First-principles data

RPBE//rev-vdW-DF2 run on W(CH3)2* dissociation into W(CH3)* and CH3* on W(110) (remark: this method puts whole depositions too far uphill) finished: reaction energy with each species adsorbed separately = 0.13 eV
DFT (PBEsol) run on Zn-doped rocksalt Al0.75Sc0.25N with 12.5% cation substitution and charge-compensating vacancies on 4.17% of the nitrogen sites, stress-free, Al30Sc12Zn6N46 SQS supercell, one configuration (remark: the same calculation in r2SCAN+rVV10 missed its lab check) finished: E − Ewz = 44.9 meV per formula unit
DFT (r2SCAN) run on wurtzite GaN with 16.7% B on the cation sublattice, (0001) film, +3% biaxial strain, Ga40B8N48 SQS cell, homogeneous polarization switching via the h-BN-like structure finished: ½ΔP on switching, c-axis component = 134.3 μC/cm2
ωB97M-V//ωB97X-D3(BJ) run on InH(OH)⁻(g) → InH⁻(g) + OH(g) (remark: not checked against measurements) finished: reaction energy for dissociation at 0 K = 3.88 eV
transition-state theory on RPBE-D3(0) on r2SCAN+rVV10 geometries run on one helium atom on suspended defect-free monolayer 1H-MoS2 (remark: not checked against measurements; rough, by a factor of ten or more; no tunnelling) finished: log10 of the permeation rate per pore in s⁻¹ from the gas at 1 bar and 25 °C = -87.6, log10 of the permeation rate per pore in s⁻¹ from the gas at 1 bar and 400 °C = -35.1
rev-vdW-DF2 run on one Hf atom filling a monovacancy 2.2 Å beneath the Nb(110) surface finished: Hf height above the topmost atoms of the clean surface = -2.23 Å, off-site displacement of Hf = 0.02 Å, r(Hf–nearest Nb) = 2.87 Å, AIM atomic charge q_Hf = 0.72 e, max. host atom displacement = 0.11 Å
scalar-relativistic r2SCAN run on pair of neutral H and C atoms in vacuum, lowest unrestricted SCF solution located finished: net unpaired electron count at an internuclear distance of 0.6 Å = 3, net unpaired electron count at an internuclear distance of 0.7 Å = 3, net unpaired electron count at an internuclear distance of 0.8 Å = 3, net unpaired electron count at an internuclear distance of 0.9 Å = 1
DFT (r2SCAN) run on low-density a-InGaZnO4 (ρ = 5.53 g/cm³), O atom (bonded to 4 In; 3.21 Å from the defect) at an O vacancy holding two H (charge 0; as two H on metals; the missing O was bonded to 2 In, 1 Ga and 1 Zn; nearest metals Ga at 1.7 Å, Zn at 2.1 Å, In at 2.5 Å, In at 2.8 Å and Ga at 2.9 Å) (remark: not checked against measurements; a learned potential made the glass; with the core hole its sign may differ) finished: O 1s binding energy shift without final-state effects, relative to the O average in the defect-free film = -0.13 eV, O 1s BE shift (initial state only, same atom, defective minus pristine) = -0.06 eV
DFT (LDA) run on polar Pca2₁ phase of ZrO2 with 3.12 cat.% Gd and 3.12 cat.% Nb, σ = 0, one Zr30GdNbO64 SQS supercell, coherent polarization reversal with polar/spacer layer exchange (remark: not checked against measurements) finished: energy difference between the reversed and initial states at fixed dopant positions = 0.1 meV per formula unit, ½ΔP on switching, c-axis component = 56.2 μC/cm2
B2GP-PLYP-D3(BJ)//ωB97X-D3(BJ) run on gas-phase dissociation IrCp(CO)(SMe2) → Ir(CO)(SMe2) + Cp (remark: not checked against measurements) finished: bond cleavage energy at 0 K = 3.82 eV
optB88-vdW//rev-vdW-DF2 run on F–H bond cleavage in adsorbed HF, leaving F* and H*, on NbSi2(10-12) with Si termination (remark: the same calculation in rev-vdW-DF2 missed its lab check) finished: reaction barrier measured from the adsorbed reactant = 0.15 eV, apparent activation energy relative to the gas-phase reactant = -0.08 eV
CCSD(T)//PBE0-D3(BJ) run on gas-phase reaction Mg(acac)2(NCMe) → Mg(acac)2 + MeCN, NCMe: acetonitrile, acac: acetylacetonato (remark: not checked against measurements) finished: bond strength as the dissociation enthalpy at T = 298 K = 28.2 kJ mol⁻¹